r2SCAN meta-GGA predicts that cubic Al1 C3 Mo3 (Pm-3m) has a calculated density of 7.56 g/cm^3, an E_coh of 6.06 eV/atom and a DOS(E_F) of 0.437 per eV per atom.
r2SCAN+U predicts that monoclinic CoO₂ (cobalt dioxide) (C2/m) has a calculated density of 4.81 g/cm^3 and a signed distance to the hull of all other phases (positive above) of 159 meV atom⁻¹.